Calculated properties

formula  space group  theory  calculated lowest direct band-to-band transition energy minus band gap in DD-RSH-CAM [eV]
monoclinic thallium hafnium fluoride TlHfF$_{5}$  P2$_{1}$/c  DD-RSH-CAM with spin-orbit coupling  0.06
monoclinic ordered CuBSe$_{1.5}$S$_{0.5}$  C2  DD-RSH-CAM with spin-orbit coupling  0.00
orthorhombic barium scandium oxide Ba$_{2}$Sc$_{2}$O$_{5}$  Pbam  DD-RSH-CAM with spin-orbit coupling  0.14
tetragonal CO$_{2}$ (carbon dioxide)  P4$_{2}$/mnm  DD-RSH-CAM  0.44
Tl2SnO3  Pnma  DD-RSH-CAM with spin-orbit coupling  0.14
monoclinic LaS$_{3}$Sb  P2$_{1}$/c  DD-RSH-CAM with spin-orbit coupling  0.29
monoclinic indium aluminum phosphide InAl$_{2}$P$_{3}$  Cc  DD-RSH-CAM with spin-orbit coupling  0.21
orthorhombic lanthanum gallium oxide La$_{2}$Ga$_{4}$O$_{9}$  Pbam  DD-RSH-CAM with spin-orbit coupling  0.01
rhombohedral indium telluride In$_{7}$Te$_{10}$  R32  DD-RSH-CAM with spin-orbit coupling  0.00
As4Se4  P21/c  DD-RSH-CAM with spin-orbit coupling  0.38
Ca2Ti3O8  C2/m  DD-RSH-CAM  0.21